Formula, System, Method, Remark, Result
AlN, "defect pair of a vacant Al site and a Mg-for-Al substitution (VAl–MgAl), net spin moment: 2 μB for charge 0, 3 μB for charge -1", DFT-HSE06, the spin is unsure; may be a broken-symmetry spin state, (0/1-) charge transition level above the VBM 1.52 eV; (0/1-) charge transition level below the CBM 4.07 eV
hydroxylated α-Al2O3(0001) slab carrying 15.3 bridging OH groups per square nanometer of surface, "Co atom (in a molecule with no bond to the surface; bonded to 5 C and Co; one of 2 alike) of intact adsorbed dicobalt hexacarbonyl tert-butylacetylene, adsorbate coverage of 0.73 per nm²", HSE06 ΔSCF on r2SCAN+rVV10 geometries, "its lab check passed, but had no case like this; its calibration, in a metal, may not carry over; less sure for a transition metal in a compound", BE(Co 2p3/2) relative to E_vac of the surface prior to adsorption (single-line experimental calibration) 785.76 eV
reaction TiCpCl3* → Ti(cyclo[CCHCHCHCH])Cl3* + H* on Al-terminated Al3Ti(110) precovered with 8.6 Cl per nm², surface cell area 1.4 nm², rev-vdW-DF2, "this method missed its lab check on clean surfaces' barriers; the surface itself rearranges; an adsorbed state may be short-lived; the layer rearranges into a higher form than its reference, and a lower one may exist; may include a further rebuilding of the surface; the layer is metastable", E_a from the adsorbed reactant 2.07 eV
Al2O3/In0.5Ga0.5As(110), Al atom (bonded to 1 F at 1.74 Å and 4 O at 1.82 to 1.89 Å; bonded to the added F; 2.4 Å into the amorphous Al2O3 from the interface) at an As dangling bond (backed by two Ga and one In) with added F (charge 0; 0.3 Å into the amorphous Al2O3 from the interface) in a stack, HSE06 ΔSCF, atoms' shifts narrowly missed their lab check; one small model of the interface; the alloy is an ordered stand-in; the passivant doesn't stay bonded at the defect; the defect has rebonded away from its first site; the frozen core made Al's shifts 12% off in test molecules, defect-induced shift in the Al 2p binding energy of the same atom -0.56 eV